Simulation summary

- Hf2Se (P63/mmc): DFT-r2SCAN γ (most stable face and termination) 1.26 J/m², work function Φ for the most stable facet and termination 4.91 eV